crystal; symmetry; system; experimental value; method; remark; result
Ba6ScPbO2; Fm-3m; -; -; PBEsol; -; formation enthalpy -1.07 eV per atom
monoclinic ZrSe2Br2; C2/m, #12; neutral selenium vacancy defect (site 2 of 2), supercell size: 30 atoms; -; evGW@r²SCAN; -; "calculated largest energy gap near the Fermi level 2.913 eV; calculated energy gap between occupied and unoccupied states 2.913 eV"
Ti3C2Si MAX phase; -; sulfur dopant on a carbon site, 1 out of 16; -; PET-MAD-S 1.6 (machine-learned potential); -; substitution energy 0.04 eV
trigonal AlYSi2; P-3m1, #164; neutral yttrium vacancy defect, supercell size: 32 atoms; -; WC; doubtful; electronic density of states near the Fermi level (within about 0.4 eV) 0.258 states/eV per atom
monoclinic AlGa4Sb5; Cm, #8; neutral gallium vacancy defect (site 3 of 4), 30-atom host supercell, chemical potentials taken from the elemental phases; -; LDA; doubtful: it includes the strain energy of another functional's geometry; defect formation enthalpy ΔHf 2.26 eV
hexagonal Al5Co2; P63/mmc, #194; ruthenium dopant on a cobalt site (12-fold site), 1 out of 8; -; HSE06; -; electronic density of states near the Fermi level (within about 0.4 eV) 0.227 states/eV per atom
orthorhombic Al7CuNiPt3; Amm2, #38; neutral aluminum vacancy defect (site 3 of 5), 24-atom host supercell, chemical potentials taken from the elemental phases; -; r2SCAN; -; defect formation enthalpy ΔHf 3.31 eV
monoclinic Nb2Ta2Ti3N7; Cm, #8; neutral titanium vacancy defect (site 1 of 3), supercell size: 42 atoms; -; PBEsol; -; electronic density of states near the Fermi level (within about 0.4 eV) 0.440 states/eV per atom
V5CrPd2; P-4m2; -; -; PBEsol+DMFT; -; "maximum PM-phase persistent d-shell moment 0.998 Bohr magnetons; largest instantaneous d-electron local moment 2.301 Bohr magnetons; quasi-particle mass in units of the bare band mass 1.523"
tetragonal Pt3IrZr2Si4; P-4m2, #115; neutral antisite iridium on the zirconium sublattice, 40-atom host supercell, chemical potentials taken from the elemental phases; -; r²SCAN+D3(BJ); -; defect formation enthalpy ΔHf 4.47 eV
orthorhombic PdLa2Si3; Fmmm, #69; neutral antisite silicon on the palladium sublattice, supercell size: 24 atoms; -; PBEsol; -; electronic density of states near the Fermi level (within about 0.4 eV) 0.395 states/eV per atom
cubic titanium trialuminide(111) slab; -; thickness t = 11.4 Å; bulk TiAl3 (phase not stated): band gap = 0 eV (metallic, no gap); HSE06; -; calculated band gap Eg 0.00 eV
orthorhombic AlNaK2P2; Ibam, #72; mercury dopant on a sodium site, x_Hg = 10%; -; r2SCAN; -; "cell spin magnetic moment 1 Bohr magnetons; largest atomic spin magnetic moment 0.188 Bohr magnetons"
hexagonal CuYbSb; P63/mmc, #194; palladium dopant on a copper site, 1 out of 8; -; BEEF-vdW; doubtful; electronic density of states near the Fermi level (within about 0.4 eV) 0.201 states/eV per atom
tetragonal Ag4Au5Pt; P4/mmm, #123; -; -; PBEsol; doubtful; electronic density of states near the Fermi level (within about 0.4 eV) 0.366 states/eV per atom
orthorhombic Pd2WHfSi2; Pmn21, #31; -; -; SevenNet-0 (machine-learned potential); -; formation enthalpy -0.68 eV per atom
A15 AlMo3; Pm-3n, #223; indium dopant on an aluminum site, 1 out of 8; -; HSE06; -; substitution energy 1.80 eV
tetragonal AuY8Ge5; I-4, #82; arsenic dopant on a germanium site (site 1 of 2), 1 out of 10; -; r2SCAN; -; "a-axis lattice constant 8.814 Å; lattice constant c 8.907 Å; mean dopant–neighbour distance over the 8 closest atoms 3.074 Å; volumetric strain based on volume per atom -0.303 %"
tetragonal Ga3ZnIr4Ca2; P-4m2, #115; neutral antisite gallium on the iridium sublattice (site 3 of 3), 30-atom host supercell, chemical potentials taken from the elemental phases; -; PET-OMat-S (machine-learned potential); -; defect formation enthalpy ΔHf 0.41 eV
Ta2Ir2Au; P4/mbm; -; -; optB86b-vdW; -; electronic density of states near the Fermi level (within about 0.4 eV) 0.606 states/eV per atom
InGaS2; P21/m; (010) surface, 5.5 Å film; -; r2SCAN; -; calculated Eg^dir 1.812 eV
tetragonal Al4Ag; I4/mmm, #139; cadmium dopant on a silver site, 1 out of 5; -; vdW-DF2; doubtful; electronic density of states near the Fermi level (within about 0.4 eV) 0.385 states/eV per atom
hexagonal Hf2Ge; P-62m, #189; neutral hafnium vacancy defect (11-fold site), in the germanium-rich limit, using a cell of 27 atoms; -; PET-OMat-S (machine-learned potential); -; defect formation enthalpy ΔHf 2.06 eV
hexagonal SnY2C(11-20) slab; P63/mmc, #194; thickness t = 7.2 Å; -; HSE06; doubtful; electronic density of states near the Fermi level (within about 0.2 eV) 0.407 states/eV per atom